DFT results

We ran PBEsol ΔSCF on HSE06 geometries on an O atom (bonded to 2 Si at 1.61 to 1.65 Å with an angle of 152°; 3.4 Å from the defect's centre; 0.4 Å into the amorphous SiO2 from the interface) at interstitial O (charge 0; 0.7 Å into the Si from the interface) in a stack of SiO2 on (110) silicon (remark: atoms' shifts narrowly missed their lab check; one small model of the interface) and found that its O 1s binding energy shift with respect to the same atom without the defect is -0.05 eV, its O 1s core-level shift in the initial-state approximation, with respect to the same atom in the absence of the defect is -0.06 eV and its O 1s ΔBE, final-state part (with defect minus without, same atom) is 0.01 eV.

We ran PBEsol ΔSCF on HSE06 geometries on an O atom (bonded to 3 Ga at 1.82 to 1.98 Å; 4.4 Å from the defect's centre; 5.9 Å into the β-Ga2O3 from the interface) at an O vacancy with added 2 H (charge +4; 2.5 Å into the β-Ga2O3 from the interface) in a stack of amorphous Al2O3 on (-201) β-Ga2O3 (remark: atoms' shifts narrowly missed their lab check; one small model of the interface; the glass has partly ordered; includes a wider rearrangement of the stack; atoms move off their sites; the passivant doesn't stay bonded at the defect) and found that its O 1s core-level shift (CLS) relative to the mean line inside the defect-free β-Ga2O3 is 0.55 eV, its initial-state part of the O 1s shift (relative to the mean line inside the β-Ga2O3 without the defect) is 0.48 eV and its final-state (screening) part of the O 1s shift (relative to the mean line inside the β-Ga2O3 without the defect) is 0.07 eV.